{"formula": "non-crystalline HfO2 with 6.7 surface OH groups per square nanometer", "case": "reaction O-[C4H12NSi]* + Hf(NEtMe)4 → O-Hf(NEtMe)3* + [C4H12NSi]NEtMe (Hf(NEtMe)4 = tetrakis(ethylmethylamido)hafnium) at a full inhibitor layer of bis(dimethylamino)dimethylsilane (bound by SiMe2(NMe2)2 + H* → SiC4H12N* + C2H7N; 1.7 per nm²), in-plane cell area 1.19 nm², pressure of the gas 10 Pa", "xc": "transition-state theory on ωB97M-V//r2SCAN+rVV10", "remark": "not checked against measurements; a higher saddle may lie on the way; from a constrained structure, not a true saddle; one patch of a glass that a learned potential made; other bonds change too; the true top may be higher; with estimated vibrations", "common logarithm of the forward reaction rate coefficient (per second, from the adsorbed state) at 250 °C": -7.1}
{"formula": "tin–hafnium neutral-atom pair in isolation", "case": "lowest electronic state found, relative to the separated-atom limit", "xc": "scalar-relativistic Hartree-Fock", "remark": "not checked against measurements; lacks spin-orbit coupling, which matters here", "two-body interaction energy at 1.1 Å separation [eV]": 181.5, "two-body interaction energy at 1.2 Å separation [eV]": 121.2, "two-body interaction energy at 1.3 Å separation [eV]": 81.86, "two-body interaction energy at 1.4 Å separation [eV]": 55.45, "two-body interaction energy at 1.5 Å separation [eV]": 37.78, "two-body interaction energy at 1.6 Å separation [eV]": 25.92}
{"formula": "W segregant at the Ti-terminated Mo(110)/TiN(111) coincidence interface", "case": "on the most strongly compressed Mo site, 0.98 nm²/solute, 14:13 matched surface cells, rotated 0.8°, TiN strained by 0.2%/-2.7%", "xc": "DFT (r2SCAN)", "remark": "not checked against measurements; an idealized interface, with no sites tried inside the TiN", "segregation energy ΔE_seg from a bulk Mo substitutional site (negative if bound) [eV]": 0.00}
{"formula": "the gas-phase reaction Sc(acac)3 → Sc(acac)2(CH3) + CH3C(O)CHCO", "case": "acac: acetylacetonate", "xc": "r2SCAN+rVV10//ωB97M-V", "remark": "the same calculation in ωB97M-V missed its lab check on main-group barriers; the saddle lies below the separated products; a bond opens before this saddle, over an unknown barrier", "activation enthalpy at 298 K (one step) [kJ/mol]": 296.8}
{"formula": "interstitial H in a stack of orthorhombic Hf0.5Zr0.5O2 between TiN(111) electrodes with 5.6 more O per nm²", "case": "electrode side of interface 1, 2.6 Å from the interface, 6.3×10¹³ /cm²", "xc": "hybrid DFT (HSE06)", "remark": "one site in one model; run without spin; not checked against measurements", "defect formation energy at the electrode Fermi level, referenced to H2 molecules [eV]": 2.12}
{"formula": "gaseous AlFI", "case": "name: fluoroiodoaluminium", "xc": "PBE0-D3(BJ)//ωB97X-D3(BJ)", "remark": "not checked against measurements", "vertical ionization energy [eV]": 8.66, "EA (vertical) [eV]": 1.78, "adiabatic electron affinity [eV]": 2.31, "anion vertical detachment energy [eV]": 2.72}
{"formula": "the gas-phase dissociation RhCp(CO)(PH3) → RhCp(CO) + PH3", "xc": "B2GP-PLYP-D3(BJ)//ωB97X-D3(BJ)", "remark": "not checked against measurements; a ground state's spin is unsure", "bond dissociation energy (BDE) at 0 K [eV]": 2.28}
{"formula": "gas-phase dissociation InCl(NEt2)⁻ → In(NEt2) + Cl⁻", "xc": "ωB97M-V//ωB97X-D3(BJ)", "remark": "not checked against measurements", "dissociation energy (T = 0 K) [eV]": 1.36}
{"formula": "fluorine incorporated in place of oxygen in an amorphous In-Zn-O network (In-to-Zn ratio of 2 to 1)", "case": "on a fourfold-coordinated O site with Zn (2.07, 2.10 Å) and In (2.17, 2.32 Å) neighbors in the defect-free host", "xc": "DD-PBE0", "remark": "a learned potential made the glass; not checked against measurements; one site in one model", "reaction energy ΔE for V_O (charge +2) + ½F2 → filled site (charge +1) with E_F at the conduction band minimum (negative if favourable) [eV]": -4.21}
{"formula": "clean (10-10)-oriented slab of wurtzite ZnO", "case": "reaction Zn* + iPrOH(g) → Zn(OiPr)* + H* (on O) at a top Zn atom (originally bonded to 3 O), in-plane supercell area: 1.34 nm2", "xc": "ωB97M-V//r2SCAN+rVV10", "remark": "not checked against measurements", "ΔE_rxn for the ligand-uptake step [eV]": -1.52}
{"formula": "the reaction CH3CH(CH3)NC(CH3)NC(CH3)CH3* → CH3CH(CH3)NC(CH3)NC(CH2)CH3* + H* on Co/Si-terminated CoSi(100)", "xc": "r2SCAN+rVV10//rev-vdW-DF2", "remark": "the same calculation in rev-vdW-DF2 missed its lab check; the slab's lower magnetic state isn't used", "intrinsic activation energy of the surface step, from the adsorbed reactant [eV]": 0.27, "TS energy vs. gas-phase reactant [eV]": -2.75}
{"formula": "gaseous Ni(OH)(Me-amd)", "case": "name: (N,N'-dimethylacetamidinato)(hydroxo)nickel", "xc": "ωB97M-V//ωB97X-D3(BJ)", "remark": "a ground state's spin is unsure", "cation relaxation energy (E_relaxed − E_neutral geometry) [eV]": -0.22}
{"formula": "hydrogen–oxygen neutral-atom pair in isolation", "case": "lowest state identified, atoms colliding head-on, vs. initial relative kinetic energy", "xc": "scalar-relativistic MP2", "remark": "not checked against measurements", "minimum internuclear distance at a collision energy of 1 eV [Å]": 0.656, "minimum internuclear distance at a collision energy of 3 eV [Å]": 0.623, "minimum internuclear distance at a collision energy of 10 eV [Å]": 0.546, "minimum internuclear distance at a collision energy of 30 eV [Å]": 0.4371, "minimum internuclear distance at a collision energy of 100 eV [Å]": 0.2955, "minimum internuclear distance at a collision energy of 300 eV [Å]": 0.172}
{"formula": "gaseous Ga(dmae)", "case": "name: (2-dimethylaminoethoxo)gallium", "xc": "B2GP-PLYP-D3(BJ)//ωB97X-D3(BJ)", "remark": "not checked against measurements", "vertical ionization energy [eV]": 7.85, "adiabatic ionisation potential (AIP) [eV]": 7.46}
{"formula": "amorphous-phase Ga2O3", "case": "O atom (bonded to 3 Ga; 3.70 Å from the defect) at interstitial H (charge +1; as a hydroxyl; nearest metals Ga at 2.4 Å, Ga at 2.5 Å, Ga at 2.8 Å, Ga at 3.3 Å and Ga at 3.3 Å)", "xc": "LAK on r2SCAN geometries", "remark": "such values missed their lab check; a learned potential made the glass; includes a lasting rearrangement of the glass", "C_Q(¹⁷O) [MHz]": 4.72}
{"formula": "gas-phase reaction P(NMe2)3 + HF → PF(NMe2)2 + HNMe2", "xc": "ωB97M(2)//PBE0-D3(BJ)", "remark": "not checked against measurements", "ΔH_rxn at 298 K [kJ/mol]": -48.6}
{"formula": "amorphous InGaZnO4 of low density (4.75 g/cm³)", "case": "Zn atom (bonded to 4 O at 1.90 to 2.10 Å), defect-free, quenched sample 6", "xc": "DFT (r2SCAN)", "remark": "such values missed their lab check; a learned potential made the glass", "⁶⁷Zn NQCC (C_Q) [MHz]": 27.6, "asymmetry η_Q of the quadrupole coupling tensor": 0.46}
{"formula": "reaction Ta((CH3)3CN)(N(CH3)2)* → Ta(N(CH3)2)* + (CH3)3CN* on Al-terminated Al3Ta(110)", "xc": "rev-vdW-DF2", "remark": "this method puts whole depositions too far uphill", "ΔE of reaction with adsorbates at infinite separation [eV]": 1.04}
{"formula": "gaseous CClBr", "case": "name: bromochloromethylene", "xc": "PBE0-D3(BJ)//ωB97X-D3(BJ)", "vertical ionization energy [eV]": 9.62, "adiabatic ionisation potential (AIP) [eV]": 8.79}
{"formula": "model ruthenium native oxide, disordered RuO2 on Ru(0001), OH density 3.8 per nm²", "case": "reaction HfCl4 → HfCl3* + Cl* at a full inhibitor layer of aniline (bound by aniline + OH* → C6H6N* + H2O; 3.8 per nm²), less one molecule per cell,, in-plane cell area 1.57 nm², pressure of the gas 10 Pa", "xc": "transition-state theory on r2SCAN+rVV10", "remark": "not checked against measurements; an upper limit; its electronic state is in doubt; one patch of a glass that a learned potential made; with estimated vibrations", "log10 of the net rate per site in s⁻¹ at 150 °C, ignoring competing reactions": 4.2, "log10 of the net rate per site in s⁻¹ at 250 °C, ignoring competing reactions": 4.1, "log10 of the net rate per site in s⁻¹ at 350 °C, ignoring competing reactions": 4.1}
{"formula": "a-InGaO (In:Ga = 2:1)", "case": "O atom (bonded to 1 In and 2 Ga; to 1 In and 3 Ga without the defect; 3.92 Å from the defect) at an O vacancy holding one H (charge -1; as H on metal; the missing O was bonded to 2 In and 1 Ga; nearest metals In at 1.4 Å, In at 1.9 Å, Ga at 2.2 Å, In at 3.4 Å and In at 3.4 Å)", "xc": "HSE06 on r2SCAN geometries", "remark": "such values missed their lab check; a learned potential made the glass; metals trap two of the electrons, and in HSE06 such forms are almost never as stable as charge +1; the sign means little, as η is near 1", "C_Q(¹⁷O) [MHz]": -3.30}
{"formula": "gaseous GaBr3(thf)", "case": "name: tribromo(tetrahydrofuran)gallium", "xc": "ωB97M-V without VV10//ωB97X-D3(BJ)", "permanent dipole moment [D]": 6.63}
{"formula": "the reaction SiBr* → Br* + Si* on Si-terminated NbSi2(10-12)", "xc": "rev-vdW-DF2", "remark": "not checked against measurements", "ΔE of reaction with adsorbates at infinite separation [eV]": -0.17}
{"formula": "TiN(100) (clean surface)", "case": "H2O adsorbed on a full inhibitor layer of ethanol (bound by EtOH → C2H5O* + ½ H2; 6.7 per nm²), in-plane cell area 1.78 nm², pressure of the gas 10 Pa", "xc": "transition-state theory on rev-vdW-DF2//r2SCAN+rVV10", "remark": "r2SCAN+rVV10 missed its lab check on layers' densities and losses; the reference surface relaxed to a lower form", "log10 of the fractional coverage of physisorbed or chemisorbed intact molecules in equilibrium with the gas at 250 °C, not counting reactions": -4.5}
{"formula": "a 4-layer stack of MoS2 in AbA CaC BcB CbC stacking", "case": "sites lettered from the bottom, anions in capitals", "xc": "r2SCAN+rVV10", "remark": "not checked against measurements", "layer 1 contribution to the CBM (layers counted from the bottom) [%]": 0.00, "layer 2 contribution to the CBM (layers counted from the bottom) [%]": 0.00, "layer 3 contribution to the CBM (layers counted from the bottom) [%]": 100, "layer 4 contribution to the CBM (layers counted from the bottom) [%]": 0.00}
{"formula": "gaseous MoSF2", "case": "name: difluorosulfidomolybdenum", "xc": "binary-encounter-Bethe (BEB) theory on Hartree-Fock orbitals with an ωB97M-V threshold", "remark": "not checked against measurements; Hartree-Fock's electronic state may differ from DFT's", "total ionization cross section at an incident electron energy of 70 eV [Å²]": 8.77, "total ionization cross section at an incident electron energy of 100 eV [Å²]": 8.88, "total ionization cross section at an incident electron energy of 200 eV [Å²]": 7.53, "total ionization cross section at an incident electron energy of 500 eV [Å²]": 4.69, "total ionization cross section at an incident electron energy of 1000 eV [Å²]": 2.92}
{"formula": "fluorine–argon neutral-atom pair in isolation", "case": "lowest-energy electronic solution found, classical scattering integral over the repulsive part of the pair potential, Ar impact on F at rest, energy as E_lab", "xc": "scalar-relativistic r2SCAN", "remark": "not checked against measurements", "stopping cross section due to elastic nuclear collisions at 310 eV [eV Å²]": 293, "stopping cross section due to elastic nuclear collisions at 931 eV [eV Å²]": 514, "stopping cross section due to elastic nuclear collisions at 3103 eV [eV Å²]": 780, "stopping cross section due to elastic nuclear collisions at 9308 eV [eV Å²]": 928}
{"formula": "α-Al2O3", "sg": "R-3c", "case": "Si on O's site, charge +4, Si relaxed off the site, like an interstitial beside a vacancy, no free-carrier scattering, averaged over directions", "xc": "PBEsol (partly with r2SCAN force constants) + T-matrix and Boltzmann transport", "remark": "the same calculation in r2SCAN missed its lab check on dopants that give free carriers; the defect's scattering is probably a little low", "defect density threshold for 10% suppression of κ_ph at room temperature [per cm³]": 1.5e+19, "defect density threshold for 50% suppression of κ_ph at room temperature [per cm³]": 2.2e+20}
{"formula": "otherwise H-terminated Si(111)", "case": "band of the antisymmetric deformation of SiH3 bonded to Si (2 modes per cell) at the reacting site after the step SiH4(g) → SiH3* + H* (at two neighbouring top atoms (bare Si and bare Si)), slab model with a cell area of 1.2 nm²", "xc": "rev-vdW-DF2", "remark": "not checked against measurements; the product may have lower forms", "infrared intensity per cell for polarization perpendicular to the surface [km/mol]": 0.0}
{"formula": "borophosphosilicate glass with a 3:2:14 molar ratio of boron to phosphorus to silicon (model composition Si28B6P4O75)", "case": "reaction P-O + NH3 → P-NH2 + H-O of one molecule with one P-O bond, for one 1.57 Å bond taken as typical, with O (linking 1 P and 1 Si at 138°) displaced from the attacked P (4-fold coordinated by O)", "xc": "r2SCAN+rVV10", "remark": "this method missed its lab check on reaction energies; the glass is a bond-switching model", "reaction energy ΔE referenced to the isolated molecule and the bare glass, negative if favorable [eV]": 0.28}
{"formula": "HfO2 in the orthorhombic Pbcn structure with 6.25% Sc and 6.25% Nb substitution on the cation sublattice", "case": "zero external stress, random alloy modelled by one Hf28Sc2Nb2O64 SQS", "xc": "DFT (PBEsol)", "remark": "not checked against measurements", "ΔE relative to the polar Pca2_1 phase [meV per formula unit]": 53.6}
{"formula": "α-cristobalite SiO2(101) with 4.9 F per nm², after adsorbing 1.2 HF per nm²", "case": "reaction HF(g) → HF(surface, split or whole), 1.63 nm² cell", "xc": "rev-vdW-DF2//r2SCAN+rVV10", "remark": "not checked against measurements; a rebuilt layer, which a real surface needn't reach", "avg. reaction energy, zero to current coverage [eV]": -0.39, "incremental reaction energy, averaged from 0.6 per nm² up to this coverage [eV]": -0.39}